compound; space group; method; mean free path of conduction electrons at 300 K with the r2SCAN meta-GGA [nm]
ThAu2Si2; I4/mmm; phonons alone in r²SCAN, at 300 K; 7.1